Calculated properties

At the DFT (r2SCAN) level, a (0001) film of Zr3Al (about 10 Å thick, with Na for the outermost Zr) shows a DOS near E_F (about ±0.2 eV) of 0.823 states/eV per atom. According to PW91, a (001) slab of TiC (~9 Å thick) has a DOS near E_F (about ±0.2 eV) of 0.172 states/eV per atom.